DFT results

Within PBE, ordered In0.125Ga0.375Al0.5N in P1, no. 1 is found to have a mixing energy relative to GaAlN2 and InAlN2 in the Cm structure of 14.89 meV per atom.